formula, symmetry, method, result
AuP2, C2/c, r2SCAN, interband ε2 (3 eV) 15; interband ε2 (5 eV) 11
Sc5Cu4Zn, P4/mmm, r2SCAN, interband ε2 (3 eV) 8.7; interband ε2 (5 eV) 8.7
Y4RhSn8, Pmm2, r2SCAN, interband ε2 (0.5 eV) 84; interband ε2 (0.75 eV) 52; interband ε2 (1 eV) 35; interband ε2 (1.25 eV) 23; interband ε2 (1.5 eV) 19; interband ε2 (2 eV) 18
MnRhPtGa, Pmmm, r2SCAN, interband ε2 (3 eV) 17; interband ε2 (5 eV) 8.3
Pd2Cu2As, C2/c, r2SCAN, interband ε2 (0.5 eV) 93; interband ε2 (0.75 eV) 54; interband ε2 (1 eV) 33; interband ε2 (1.25 eV) 26; interband ε2 (1.5 eV) 22; interband ε2 (2 eV) 18
ordered ScPt2In0.5Al0.5, P-3m1, r2SCAN, interband ε2 (0.5 eV) 70; interband ε2 (0.75 eV) 49; interband ε2 (1 eV) 29; interband ε2 (1.25 eV) 16; interband ε2 (1.5 eV) 13; interband ε2 (2 eV) 13
Cr3Co5, Cmmm, r2SCAN, interband ε2 (0.5 eV) 72; interband ε2 (0.75 eV) 58; interband ε2 (1 eV) 47; interband ε2 (1.25 eV) 44; interband ε2 (1.5 eV) 40; interband ε2 (2 eV) 32
ScSn, Cmcm, r2SCAN, interband ε2 (3 eV) 16; interband ε2 (5 eV) 11
Mg3IrPt2, Cmmm, r2SCAN, interband ε2 (0.5 eV) 56; interband ε2 (0.75 eV) 51; interband ε2 (1 eV) 45; interband ε2 (1.25 eV) 31; interband ε2 (1.5 eV) 27; interband ε2 (2 eV) 18
La2AuIn8, P4/mmm, r2SCAN, interband ε2 (3 eV) 9.5; interband ε2 (5 eV) 5.6
CaPtGa3, I4mm, r2SCAN, interband ε2 (3 eV) 7.9; interband ε2 (5 eV) 6.3
Sr10Al4Si6O, Immm, r2SCAN, interband ε2 (3 eV) 9.3; interband ε2 (5 eV) 5.8
ScTiGa6, P4/mmm, r2SCAN, interband ε2 (3 eV) 19; interband ε2 (5 eV) 12
TaNi3Pd2, Cmmm, r2SCAN, interband ε2 (3 eV) 21; interband ε2 (5 eV) 7.6
TlSr2CaCu2O7, P4/mmm, r2SCAN, interband ε2 (0.5 eV) 13; interband ε2 (0.75 eV) 9.9; interband ε2 (1 eV) 5.9; interband ε2 (1.25 eV) 4.3; interband ε2 (1.5 eV) 2.7; interband ε2 (2 eV) 1.2
K3CeSn2Se6, C2/m, r²SCAN+rVV10, interband ε2 (0.5 eV) 1.6; interband ε2 (0.75 eV) 9.8; interband ε2 (1 eV) 8.1; interband ε2 (1.25 eV) 1.5; interband ε2 (1.5 eV) 1.1; interband ε2 (2 eV) 2.6